ordered Mg0.25Cd0.25Zn0.5O [Cmmm] | PET-OMat-S (machine-learned potential) (remark: without LO-TO splitting) | top optical phonon: 521 cm-1